Compound & Symmetry & Case & Method & Remark & Result & observed \\
\hline
CGePb$_2$ & No. 115 & P dopant on a Ge site (P$_{Ge}$), 25% P doping & PBEsol & - & a-axis lattice constant 4.054 Å; c-axis length 5.961 Å; average distance from the impurity site to the 4 nearest atoms 2.675 Å; lattice volume change on a per-atom basis -0.950 % & - \\
PtRu & No. 187 & (11$\bar{2}$0)-oriented surface, film 9.6 angstroms in thickness & vdW-DF-cx & - & work function φ 5.1 eV & - \\
Cl$_7$Mn$_2$Rb$_3$ & No. 139 & neutral Mn self-interstitial (Mn$_{i}$), simulation box of 24 atoms & PBE & - & computed largest energy gap near the Fermi level 0.945 eV; computed energy of the lowest unoccupied state relative to the highest occupied state 0.000 eV & - \\
Ge$_3$Si$_2$Sn & No. 44 & (010)-oriented surface, H-terminated 6.1 Å slab & r2SCAN & - & E$_{vac}$ − E$_{VBM}$ 4.4 eV & - \\
ordered Zr$_{0.25}$Ti$_{0.75}$Si$_2$ & No. 8 & neutral Zr-on-Ti antisite (Zr$_{Ti}$) (site 1 of 2), vs. pure elements, 24 atoms/cell & PBEsol & - & ΔE$_f$ 0.0 eV & - \\
Al$_2$NbRu$_4$Ti & No. 123 & Si dopant on an Al site (Si$_{Al}$) (site 2 of 2), 1-in-8 replacement & LDA & doubtful & average DOS within approximately ±0.4 eV of the Fermi level 0.370 states/eV per atom & - \\
CsF$_6$RbTi & No. 156 & (11$\bar{2}$0)-oriented surface, film 12.1 angstroms in thickness & HSE06 & - & E$_{vac}$ − E$_{VBM}$ 9.4 eV & - \\
ordered WSe$_{0.25}$Te$_{1.75}$ & No. 6 & sheet, 1 ML & PBE+D3(BJ) & - & cleavage energy E$_{cl}$ 0.6 J/m^2 & - \\
ordered Sn$_{0.125}$Ge$_{0.875}$ & No. 160 & Ga dopant on a Ge site (Ga$_{Ge}$) (site 6 of 7), 1-in-28 replacement & r2SCAN & - & average DOS within approximately ±0.4 eV of the Fermi level 0.090 states/eV per atom & - \\
ordered SnSe$_{0.5}$Te$_{0.5}$ & No. 166 & neutral missing Se atom (v$_{Se}$), vs. pure elements, 28 atoms/cell & PET-OMat-S (machine-learned potential) & - & ΔE$_f$ 1.9 eV & - \\
tantalum disilicide (TaSi$_2$) & - & (0001) film, approx. thickness 9 Å, Nb instead of the outermost Ta & PBEsol & - & work function φ 4.1 eV & - \\
D022 niobium trialuminide & - & (100)-oriented surface, film 3.8 angstroms in thickness & PBEsol & - & average DOS within approximately ±0.2 eV of the Fermi level 0.978 states/eV per atom & - \\
silver indium telluride (AgInTe$_2$) & No. 160 & (11$\bar{2}$0)-oriented surface, film 6.6 angstroms in thickness & revPBE & - & E$_{vac}$ − E$_{VBM}$ 4.5 eV & - \\
damiaoite (In$_2$Pt) & - & (111)-oriented surface, film 11.2 angstroms in thickness & SevenNet-0 (machine-learned potential) & - & surface energy σ 0.5 J/m^2 & - \\
KYSO & P2/m & - & PBEsol & - & average nearest-neighbor distance around S (CN = 3) 2.706 Å; average nearest-neighbor distance around O (CN = 3) 2.327 Å & - \\
PtPdSi & I-4m2 & (100) surface, 6.1 Å film & PBE & doubtful & average DOS within approximately ±0.2 eV of the Fermi level 0.235 states/eV per atom & - \\
S$_4$SnZr & No. 10 & sheet, 2 monolayers & PBE+D3(BJ) & doubtful: the gap is so narrow that the bands may be inverted & electron effective mass 0.36 m_e & - \\
2H-tin disulfide & No. 164 & sheet, 1 ML & PBE+D3(BJ) & - & electron effective mass 0.38 m_e & - \\
ordered Sn$_{0.5}$Ge$_{0.5}$Te & No. 8 & (010)-oriented surface, film 8.6 angstroms in thickness & PBE & doubtful: it includes the strain energy of another functional's geometry & surface energy σ 0.2 J/m^2 & - \\
ordered Ta$_{0.5}$Nb$_{0.5}$C & No. 123 & (110)-oriented surface, film 8.9 angstroms in thickness & PW91 & - & average DOS within approximately ±0.2 eV of the Fermi level 0.380 states/eV per atom & - \\
marcasite iron disulfide & - & neutral missing Fe atom (v$_{Fe}$), 24-atom supercell, Fe-rich conditions & r2SCAN & - & ΔE$_f$ 2.9 eV & - \\
Pt2Al3 & P-3m1 & neutral Al vacancy (6-fold site), 30-atom cell, Al-rich & PBEsol & - & ΔE$_f$ 2.5 eV & - \\
β-Ga2O3 & C2/m & (100) surface, 17.9 Å film & HSE06@PBE & - & computed lowest direct bandgap 3.964 eV & bulk Ga2O3 (β, C2/m): smallest direct gap = 4.9 eV (ARPES) \\
Pb3Bi2Sb4Te12 & - & sheet & HSE06 & doubtful: it includes the strain energy of another functional's geometry & mixing enthalpy ΔH$_{mix}$ with respect to PbBi$_2$Te$_4$ and PbSb$_2$Te$_4$ in the same 2D structure -1.766 meV per atom & - \\